First-principles data

DFT (r2SCAN) run on Sc3AsSe2 (Immm) finished: rms displacement along one axis at 0 K (Sc) = 0.049 Å, rms displacement along one axis at 0 K (As) = 0.039 Å, rms displacement along one axis at 0 K (Se) = 0.040 Å
DFT (r2SCAN) run on LaY(AsO4)2 (I-4) finished: rms displacement along one axis at 0 K (La) = 0.032 Å, rms displacement along one axis at 0 K (Y) = 0.036 Å, rms displacement along one axis at 0 K (As) = 0.033 Å, rms displacement along one axis at 0 K (O) = 0.057 Å